{"formula": "rhombohedral TiBaO3", "sg": "R3m, no. 160", "case": "Mo in an interstitial position", "xc": "G0W0 from r2SCAN + r2SCAN relaxation energies", "remark": "a lower state may be missing; less sure for a partly filled d or f shell; an unsure finite-size correction; the host's gap is unsure; the guest may have taken a host atom's site; not converged with the cell's size; not checked against measurements", "trap level E_t − E_v (5+/6+) [eV]": 2.17}
{"formula": "gaseous AlH2Ph", "case": "name: dihydrido(phenyl)aluminium", "xc": "binary-encounter-Bethe (BEB) theory on G0W0 levels//ωB97X-D3(BJ)", "remark": "not checked against measurements", "total electron-impact ionization cross section Q_ion(10 eV) [Å²]": 0.225, "total electron-impact ionization cross section Q_ion(12 eV) [Å²]": 1.22, "total electron-impact ionization cross section Q_ion(15 eV) [Å²]": 3.52, "total electron-impact ionization cross section Q_ion(20 eV) [Å²]": 7.74, "total electron-impact ionization cross section Q_ion(30 eV) [Å²]": 13.4, "total electron-impact ionization cross section Q_ion(50 eV) [Å²]": 17.6}
{"formula": "AlMo3", "sg": "Pm-3n, no. 223", "case": "substitutional Ca impurity at the Mo site", "xc": "DFT (r2SCAN)", "Ca Bader charge [e]": 1.02, "Ca site moment, m(Ca) [Bohr magnetons]": 0, "Ω_rel [Å³]": 8.5, "minimum Ca-Mo distance [angstrom]": 2.55, "minimum Ca-Al distance [angstrom]": 2.81}
{"formula": "hydrolysis of the Si–N bond in the silicon nitride cluster model Si(OH)3-NHSiH3 by water in aqueous solution", "case": "associative route in pure H₂O, 2 explicit waters in addition to the reactants", "xc": "DLPNO-CCSD(T)/CBS//B3LYP-D4 plus ωB97M-V/SMD solvation", "remark": "this method missed its lab check; the change with temperature is unreliable; ωB97M-V's Si-N barriers are far below those from measured etch rates", "log10 k (Eyring, per bond, k in s⁻¹, 80 °C, pure water)": -4.1, "log10 k (Eyring, per bond, k in s⁻¹, 160 °C, pure water)": -2.8}
{"formula": "bare Pt(111)", "case": "ordered monolayer of the alcohol C10H5F17O (R-OH → RO* + ½ H2, R = 1H,1H,2H,2H-perfluorodecyl), 2.5 molecules per nm², 1 per cell", "xc": "optB88-vdW on rev-vdW-DF2 geometries", "remark": "not checked against measurements", "energy of reaction per attached molecule starting from the unfunctionalised substrate and the gas (negative if downhill) [eV]": -0.71}
{"formula": "single H atom on freestanding 1L h-BN with one V_B defect", "case": "at the transition state for permeation", "xc": "rev-vdW-DF2 on r2SCAN+rVV10 geometries", "remark": "the top is no saddle, but the path's highest minimum", "m_opp,max within the PAW sphere [Bohr magnetons]": 0.52, "maximum atomic magnetic moment, absolute value integrated over the PAW sphere [Bohr magnetons]": 0.52}
{"formula": "Al", "sg": "Fm-3m, no. 225", "case": "I hopping between interstitial positions, in its equilibrium configuration I kicks out a host Al atom and occupies its site", "xc": "DFT (r2SCAN)", "remark": "not checked against measurements; the small cell strains the interstitial, raising its energy; the small cell strains the saddle, raising its energy; a lower path may have been missed; reaching this path from the most stable site may cost more", "migration barrier for 3D diffusion without ZPE correction [eV]": 0.96, "activation barrier for 3D migration including zero-point vibrational energy [eV]": 0.95}
{"formula": "SiCl4* → SiCl3* + Cl* on Ni/Si-terminated NiSi(111) with 1.9 Cp/nm² preadsorbed", "case": "slab area 1.54 × 10⁻¹⁴ cm² per cell", "xc": "rev-vdW-DF2", "remark": "this method missed its lab check on clean surfaces' barriers; the saddle is mainly another motion than the bond's breaking", "forward activation barrier from the adsorbed reactant [eV]": 0.42, "E_TS − E(gas-phase reactant) [eV]": -0.08}
{"formula": "La-substituted cubic SrTiO3 (Pm-3m) ([La] = 2.1×10²¹ cm⁻³, 12.5% of Sr sites)", "case": "periodically repeated neutral dopants, lattice constants fixed at the undoped r2SCAN values, no SOC", "xc": "TASK on r2SCAN geometries", "remark": "the same calculation in HSE06 missed its lab check; forms that distort the whole host were lower", "optical mass for the same number of electrons added to the frozen bands of the undoped host [mₑ]": 0.803, "unscreened ħω_p (undoped host, rigid bands, same electron concentration) [eV]": 1.90}
{"formula": "pristine (0001) facet of alpha-Al2O3", "case": "band of the rock of CH3 bonded to Si (the 3rd highest in wavenumber of 3 such; one mode per cell) at the reacting site after the step SiMe3(NMe2) → SiMe3* + NMe2*, computational cell 1.4 nm² in area", "xc": "DFT (PBEsol)", "remark": "not checked against measurements; other bonds also changed, which the equation doesn't show; the product may have lower forms; rough, from few k-points", "integrated IR absorption intensity per cell, summed over both in-plane polarisations [km/mol]": 7.5}
{"formula": "amorphous In-Ga-Zn-O (In:Ga:Zn = 2:1:3)", "case": "Zn atom (bonded to 4 O at 1.86 to 2.06 Å), sample 6, generated by quenching, no defect introduced", "xc": "LAK on r2SCAN geometries", "remark": "such values missed their lab check; a learned potential made the glass", "zinc-67 quadrupolar coupling C_Q [MHz]": -22.0}
{"formula": "wurtzite GaN", "sg": "P63mc", "case": "As on N's site next to interstitial Ga, in its lowest form at each charge", "xc": "DFT (r2SCAN)", "remark": "not checked against measurements", "ΔV_rel (q = +1, E_F = E_V) [Å³]": 38.1, "relaxation volume for q = +1, E_F at the CBM [Å³]": 43.8, "rate of change of the formation energy with equibiaxial tensile strain in (001), charge +1, Fermi level at the top of the valence band [meV/%]": -782, "minimum ∂E_form/∂ε over orientations, uniaxial tension along [100] with lateral relaxation, charge state +1, Fermi level at E_v [meV/%]": -309, "upper limit over orientations of the formation energy vs. tensile strain slope, uniaxial stress along [100], charge +1, Fermi energy at the valence band edge [meV/%]": -174}
{"formula": "MgO", "sg": "Fm-3m, no. 225", "case": "substitutional Ti impurity at the Mg site, net spin moment: 0 μB for charge +2, 1 μB for charge +1", "xc": "DFT (r2SCAN)", "remark": "such values missed their lab check", "relaxation energy in charge state +2, from the equilibrium geometry of charge state +1 [eV]": 1.20, "Huang-Rhys parameter for charge state +2, from the relaxed geometry of charge state +1": 15, "ħΩ (charge +2, +2/+1 configuration coordinate) [meV]": 76, "relaxation energy in charge state +1, from the equilibrium geometry of charge state +2 [eV]": 1.23, "Huang-Rhys parameter for charge state +1, from the relaxed geometry of charge state +2": 16, "ħΩ (charge +1, +2/+1 configuration coordinate) [meV]": 74}
{"formula": "monoclinic ZrO2 (P21/c) alloyed with Mg and Ta at 6.25% and 12.5% of the metal sites, respectively", "case": "zero stress, one Zr26Ta4Mg2O64 special quasirandom structure (SQS)", "xc": "hybrid DFT (HSE06)", "remark": "not checked against measurements", "min(a_pc, b_pc, c_pc) [angstrom]": 5.118, "middle pseudocubic lattice parameter [angstrom]": 5.168, "long-axis lattice parameter of the pseudocubic cell [angstrom]": 5.300}
{"formula": "Ni-terminated δ-Ni2Si(100) with Sc substituted for one Ni atom 3.8 Å below the surface", "case": "lattice constants ordered b < a < c", "xc": "rev-vdW-DF2", "remark": "this method missed its lab check on pure metals; the clean slab may be magnetic; a whole plane shifted sideways, so it may depend on the slab's size", "energy to replace one nickel atom with scandium, using solid scandium and ferromagnetic solid nickel as reservoirs [eV]": 0.68}
{"formula": "amorphous Ga-Zn oxide (Ga:Zn = 2:1)", "case": "Zn atom (bonded to 4 O; 3.28 Å from the defect) at an O vacancy (charge +2; the missing O was bonded to 2 Ga and 1 Zn; nearest metals Zn at 1.8 Å, Ga at 2.1 Å, Ga at 2.6 Å, Zn at 3.0 Å and Ga at 3.3 Å)", "xc": "HSE06 on r2SCAN geometries", "remark": "such values missed their lab check; a learned potential made the glass", "zinc-67 quadrupolar coupling C_Q [MHz]": 9.4}
{"formula": "low-density amorphous structure of InGaZnO4 at 4.75 grams per cubic centimetre", "case": "Ga atom (bonded to 4 O; 3.61 Å from the defect) at an O vacancy holding two H (charge 0; as two H on metals; the missing O was bonded to 2 In, 1 Ga and 1 Zn; nearest metals In at 2.0 Å, Ga at 2.3 Å, Zn at 2.6 Å, In at 2.6 Å and Zn at 3.5 Å)", "xc": "LAK on r2SCAN geometries", "remark": "such values missed their lab check; a learned potential made the glass; includes a lasting rearrangement of the glass", "C_Q(⁷¹Ga) [MHz]": 22.9}
{"formula": "Si-N bond-breaking reaction in wet etching of silicon nitride (modeled as a Si(NH2)(OH)2-N(SiH3)2 cluster) by aqueous HF2⁻ with NH4⁺", "case": "3 additional explicit water molecules, 1 M preassociated etchant, associative pathway", "xc": "r2SCAN-D4/SMD//B3LYP-D4", "remark": "this method missed its lab check", "ΔG(INT3, adduct) vs. separated reactants at 25 °C [kJ mol⁻¹]": -15.3, "TS4 Gibbs energy ΔG referenced to the separate reactants at 25 °C (Si–N bond rupture) [kJ mol⁻¹]": -7.7, "Gibbs energy ΔG of the post-reactive complex relative to the reactants at infinite separation (25 °C) [kJ mol⁻¹]": -54.1}
{"formula": "amorphous oxide of In and Ga in the atomic ratio 1:2", "case": "O atom (bonded to 3 Ga; 3.55 Å from the defect) at an O vacancy holding one H (charge +1; as H on metal; the missing O was bonded to 1 In and 2 Ga; nearest metals Ga at 1.9 Å, In at 2.2 Å, Ga at 2.3 Å, Ga at 3.1 Å and Ga at 3.7 Å)", "xc": "DFT (r2SCAN)", "remark": "such values missed their lab check; a learned potential made the glass", "¹⁷O C_Q [MHz]": 4.13, "asymmetry parameter of the nuclear quadrupole interaction": 0.76}
{"formula": "zinc-blende GaP", "sg": "F-43m, no. 216", "case": "substitutional O impurity at the P site paired with a substitutional Zn impurity at the Ga site, charge -1, spin 1/2, about Cs symmetry, nucleus: O with 2 Ga at 1.94 Å and 1 Zn at 2.12 Å, part of the defect, 2.75 Å from the atom with the most spin", "xc": "DD-PBE0 on HSE06 geometries", "remark": "this charge is never the stable one", "isotropic part of the ¹⁷O hyperfine tensor [MHz]": -179, "¹⁷O dipolar hyperfine coupling T (A∥ = a_iso + 2T) [MHz]": -8.10, "oxygen-17 quadrupole coupling constant (QCC) [MHz]": 5.11, "Voronoi atomic spin population ρ [electrons]": 0.101}
{"formula": "zincite (ZnO)", "case": "substitutional Cu impurity at the Zn site paired with a substitutional Na impurity at the Zn site, charge 0, spin 1, about Cs symmetry, nucleus: O with 1 Cu at 1.84 Å, 2 Zn at 1.97 Å and 1 Na at 2.25 Å, 1.84 Å from the atom with the most spin", "xc": "r2SCAN on HSE06 geometries", "Voronoi atomic spin population ρ [electrons]": 0.264}
{"formula": "reaction CoCp2(g) + 4 SiH3Cl(g) → CoSi2(s) + 2 SiCl2(g) + 5 C2H2(g) + 6 H2(g)", "xc": "ωB97M(2) with measured sublimation enthalpies and rev-vdW-DF2's formation energy of the solid", "remark": "the same calculation in ωB97M-V missed its lab check", "enthalpy change of the reaction at 298 K [eV]": 11.43}
{"formula": "MgAl2O4", "sg": "Fd-3m", "case": "cleavage on the (111) plane, spinel structure, cut between atomic planes 0.58 Å apart, with Mg outermost on one side and Al on the other", "xc": "PBEsol on rescaled r2SCAN geometries", "remark": "not checked against measurements; may depend on the slab's thickness", "rigid W_sep (both faces together, unrelaxed) [J/m2]": 6.59}
{"formula": "gas-phase reaction Al(CH3)3 + CH3CH2OH → Al(CH3CH2O)(CH3)2 + CH4", "xc": "ωB97X-D3(BJ)", "Al–C bond distance (reacting bond, first reactant) [angstrom]": 1.96, "Mayer bond order (MBO) of the reactive Al–C bond in the first reactant": 1.05, "Hirshfeld stockholder charge of the first reactant's aluminum atom [e]": 0.59, "r(H-O) for the reacting bond of reactant 2 [angstrom]": 0.96, "BO_Mayer(H–O) of the reacting bond in reactant 2": 0.98}
{"formula": "antipolar orthorhombic (Pbca) Hf0.25Zr0.75O2 with Si on 6.25% of the cation sites", "case": "stress-free, one quasi-random Zr23Hf7Si2O64 cell", "xc": "DFT (r2SCAN)", "remark": "not checked against measurements; a more distorted form of the stress-free polar phase is lower", "ΔE relative to the polar Pca2_1 phase [meV per formula unit]": 25.5}
{"formula": "LaF3(0001)", "case": "ligand transfer F* + SiHCl(CH3)2 → Cl* + SiHF(CH3)2, which hands Cl to a top La atom (originally bonded to 9 F), 1.33 nm² cell", "xc": "RPBE//r2SCAN+rVV10", "remark": "not checked against measurements", "ΔE of the deepest bound state found vs. the separated reactants [eV]": -0.17, "reaction energy from the most strongly bound state found to the separated products [eV]": -0.10}
{"formula": "fluorinated anatase TiO2(101), with 5.2 terminal F and 5.2 bridging F per nm²", "case": "N atom (bonded to 2 C, and to Ti of the surface) of intact adsorbed pyridine, coverage 0.86 per nm²", "xc": "PBEsol ΔSCF on r2SCAN+rVV10 geometries", "remark": "not checked against measurements", "N 1s BE shift from N bonded to 2 C in gaseous pyridine [eV]": 1.35}
{"formula": "reaction Ru(cod)(CO)3* → Ru(CO)3* + cod* on Ru(0001) precovered with 10.1 H per nm²", "case": "1.59 nm² cell, cod: 1,5-cyclooctadiene", "xc": "r2SCAN+rVV10//rev-vdW-DF2", "remark": "the same calculation in rev-vdW-DF2 missed its lab check on clean surfaces' barriers; the search may have missed a lower arrangement of the layer; only an estimate, as no saddle converged", "E_TS − E(gas-phase reactant) [eV]": -1.40, "ΔΔE_TS (covered − clean, each vs. gas phase) [eV]": 1.17}
{"formula": "short-circuited TiN(111)/Hf0.5Zr0.5O2(001)/TiN(111) capacitor with a polar Pca2_1 film and Ti-terminated electrodes", "case": "thickness 8 cation planes, ordered alloy, rock-salt TiN strained to the film's in-plane lattice, abrupt single-domain, P relative to the cubic fluorite reference, Al in place of the metal of the top interface's first electrode plane, P oriented away from the top interface", "xc": "r2SCAN+rVV10", "remark": "not checked against measurements; the film became distorted at an interface", "out-of-plane polarization at the film center normalized to the bulk value [%]": 94}
{"formula": "Co(0001) slab, initially bare, with H surface coverage of 6.3 atoms per square nanometre", "case": "reaction H(g) → H(surface), periodic surface cell, 0.63 nm² in area", "xc": "RPBE//r2SCAN+rVV10", "remark": "r2SCAN+rVV10 missed its lab check", "integral reaction energy at this coverage, averaged from zero coverage [eV]": -2.68}
{"formula": "GaAs (110) surface, otherwise clean", "case": "reaction Cl* + H* → HCl(g) (recombinative desorption) at two bonded surface atoms (Ga-Cl and As-H), slab model with a 1.35 nm² lateral cell", "xc": "ωB97M-V//r2SCAN+rVV10", "remark": "r2SCAN+rVV10 missed its lab check on barriers", "activation energy E_a [eV]": 1.63, "ΔE‡_rev (adsorbed products) [eV]": 0.66}
{"formula": "an extra Ta atom in amorphous SiO2", "case": "charge +1, mean over cells", "xc": "DD-PBE0 on r2SCAN geometries", "remark": "the same calculation in r2SCAN missed its lab check; a learned potential made the glass; a lower path may be missing; an electronic state is unsure", "effective migration barrier over 10 Å, measured from the lowest site [eV]": 3.64}